Simulation summary

Within r2SCAN on HSE06 geometries, a Hg-on-In substitution (Hg_{In}) in c-indium oxide (charge 0, spin 1/2, on the In site with 6 O at a mean 2.19 Å, about C2 symmetry, nucleus: In with 6 O at 2.12 to 2.23 Å, 2.23 Å from the atom with the most spin, mean of 2 alike) is found to have a NQCC of ¹¹⁵In of 114 MHz and a spin density integrated over the atom's Voronoi cell of -0.003 electrons.